Simulation summary

crystal; symmetry; functional; result
CaRh4Ga6; P-6m2; r2SCAN meta-GGA; "R at λ = 450 nm 60 %; R at λ = 550 nm 59 %; R at λ = 633 nm 60 %; R at λ = 650 nm 61 %"
Ba3LaBiS6; R-3c; r2SCAN+rVV10; "VBM-referenced center of mass of the occupied Bi 6s partial DOS -9.48 eV; 6p orbital population per Bi atom (occupied states) 2.2; 3p orbital population per S atom (occupied states) 5.1; VBM-referenced center of mass of the occupied S 3p partial DOS -1.79 eV"
CoPdSi; P4/nmm; r2SCAN meta-GGA; ΔH_f -0.45 eV atom⁻¹
Ra2AgF6; Cmce; r2SCAN shifted to the HSE06 gap; "photon energy hν at the 1 per micron onset of direct absorption 2.91 eV; theoretical optical absorption onset relative to E_g 0.19 eV; photon energy hν at the 10 per micron onset of direct absorption 2.91 eV; α_dir(589 nm) 0.00 per μm; limiting efficiency of a 0.5-micrometre-thick solar cell based on the direct absorption spectrum 5.1 %"